Crystal	Space group	Case	Theory	Remark	Result
La2CoMnO6	R-3	(10-11) surface, ending in half a plane of Co over O	r2SCAN+U	-	moment within spheres of topmost atoms (Co) 2.30 μB; moment within spheres of topmost atoms (Mn) 2.62 μB
barium calcium ruthenium oxide Ba₃CaRuO₆	R3̄c, no. 167	(112̄0) facet, terminated by 2 Ba, with 2 O beneath	DFT-r2SCAN	The ionisation energy lies outside the usual range, so it may be wrong	moment within spheres of topmost atoms (Ru) 1.06 μB
(010)-oriented C₁₀H₁₈MnN₂O₈ surface	P2₁/c, no. 14	terminated by 2 H (out of 3 H), with CH (out of CH₂O), H, HN, CH, HO (out of CH₂O), CO, H (out of 3 H) and CO₂ beneath	r2SCAN+rVV10	-	moment within spheres of topmost atoms (Mn) 4.22 μB
calcium copper rhodium oxide CaCuRhO₄	Imma, no. 74	(101) facet, terminated by a half-occupied layer of Cu, with Ca beneath	DFT-r2SCAN	-	moment within spheres of topmost atoms (Cu) 0.36 μB
yttrium iron chromium oxide Y₂FeCrO₆	P2₁/c, no. 14	(010) facet, terminated by 2 O, with Y beneath	r2SCAN+U	-	moment within spheres of topmost atoms (Fe) 3.78 μB; moment within spheres of topmost atoms (Cr) 2.23 μB
Cr-Al compound Cr₂Al	I4/mmm, no. 139	(110) facet, Cr₂Al-terminated, with Cr₂Al beneath	DFT-r2SCAN	-	moment within spheres of topmost atoms (Cr) 3.08 μB
Sc-Mn-Rh compound ScMnRh₂	P4/mmm, no. 123	(001) facet, terminated by a half-occupied layer of Rh, with ScMn beneath	DFT-r2SCAN	-	moment within spheres of topmost atoms (Rh) 0.29 μB; moment within spheres of topmost atoms (Mn) 3.90 μB
K2MnF6	Fm-3m	(331) surface, ending in half a plane of F over half a plane of KF, half a plane of Mn, half a plane of KF, 2 F, half a plane of F and KF	r2SCAN+U	-	moment within spheres of topmost atoms (Mn) 2.48 μB
lithium ruthenium fluoride LiRuF₆	R3̄, no. 148	(011̄2) facet, F-terminated, with 2 F beneath	DFT-r2SCAN	-	moment within spheres of topmost atoms (Ru) 1.57 μB
iron aluminum germanide Fe₂AlGe	P4/mmm, no. 123	(001) facet, terminated by a half-occupied layer of Fe, with AlGe beneath	DFT-r2SCAN	-	moment within spheres of topmost atoms (Fe) 2.67 μB
Mn-Ir compound Mn₃Ir	P6₃/mmc, no. 194	(101̄1) facet, terminated by 2 Mn, with MnIr beneath	DFT-r2SCAN	-	moment within spheres of topmost atoms (Mn) 4.13 μB